Computed values

Formula  Space group  Case  Functional  Result
Mn3Sn  P63/mmc  -  PBEsol+DMFT  maximum long-time d-shell magnetic moment in the paramagnetic phase 2.043 μ_B; highest instantaneous on-site magnetic moment of the d electrons 2.700 μ_B
Fe5RhPt2  I4/mmm  +2% biaxial strain in the (001) plane  PBEsol+DMFT  maximum long-time d-shell magnetic moment in the paramagnetic phase 2.276 μ_B; highest instantaneous on-site magnetic moment of the d electrons 2.643 μ_B
FeMnGe2  P4/mmm  -2.25% biaxial strain parallel to (100), zero out-of-plane strain  PBEsol+DMFT  maximum long-time d-shell magnetic moment in the paramagnetic phase 0.578 μ_B; highest instantaneous on-site magnetic moment of the d electrons 1.961 μ_B; mass enhancement factor 1.553
InMoMg2O6  R3  -  PBEsol+DMFT  maximum long-time d-shell magnetic moment in the paramagnetic phase 0.832 μ_B; highest instantaneous on-site magnetic moment of the d electrons 1.628 μ_B
NiIr2Ti  I-4m2  in the TiCo2Ni lattice  PBEsol+DMFT  maximum long-time d-shell magnetic moment in the paramagnetic phase 0.087 μ_B; highest instantaneous on-site magnetic moment of the d electrons 1.588 μ_B; mass enhancement factor 1.094
CoNi4Al5  P3m1  at 4 GPa  PBEsol+DMFT  maximum long-time d-shell magnetic moment in the paramagnetic phase 0.506 μ_B; highest instantaneous on-site magnetic moment of the d electrons 1.491 μ_B; mass enhancement factor 1.548
SnTiTe4  Cmc21  in the HfSnTe4 lattice  PBEsol+DMFT  maximum long-time d-shell magnetic moment in the paramagnetic phase 0.114 μ_B; highest instantaneous on-site magnetic moment of the d electrons 1.586 μ_B
MnMoCaP2  I-4m2  in the CaCrMnP2 lattice  PBEsol+DMFT  maximum long-time d-shell magnetic moment in the paramagnetic phase 2.057 μ_B; highest instantaneous on-site magnetic moment of the d electrons 2.612 μ_B
Al3RhMg2  R-3m  external pressure of 10 GPa  PBEsol+DMFT  maximum long-time d-shell magnetic moment in the paramagnetic phase 0.024 μ_B; highest instantaneous on-site magnetic moment of the d electrons 1.026 μ_B; mass enhancement factor 1.017
Cu7Nb  Fm-3m  -  PBEsol+DMFT  maximum long-time d-shell magnetic moment in the paramagnetic phase 1.105 μ_B; highest instantaneous on-site magnetic moment of the d electrons 2.051 μ_B
LaMnTiSn2  I-4m2  -  PBEsol+DMFT  maximum long-time d-shell magnetic moment in the paramagnetic phase 3.149 μ_B; highest instantaneous on-site magnetic moment of the d electrons 3.398 μ_B
MnSnS3  P21/m  in the CoMnS3 lattice  PBEsol+DMFT  maximum long-time d-shell magnetic moment in the paramagnetic phase 0.596 μ_B; highest instantaneous on-site magnetic moment of the d electrons 1.927 μ_B; mass enhancement factor 1.599
MnNi2Al3  P4/mmm  -  PBEsol+DMFT  maximum long-time d-shell magnetic moment in the paramagnetic phase 2.544 μ_B; highest instantaneous on-site magnetic moment of the d electrons 2.961 μ_B
FeRuBa2O6  Fm-3m  uniaxial strain ∥ [111]: +1.5%  PBEsol+DMFT  maximum long-time d-shell magnetic moment in the paramagnetic phase 4.636 μ_B; highest instantaneous on-site magnetic moment of the d electrons 4.672 μ_B
LiMgPdSn-type GaCoFeMn  -  biaxially strained by +1.5% in the (001) plane  PBEsol+DMFT  maximum long-time d-shell magnetic moment in the paramagnetic phase 3.033 μ_B; highest instantaneous on-site magnetic moment of the d electrons 3.313 μ_B
VMnInCl6  P312  -  PBEsol+DMFT  maximum long-time d-shell magnetic moment in the paramagnetic phase 4.839 μ_B; highest instantaneous on-site magnetic moment of the d electrons 4.855 μ_B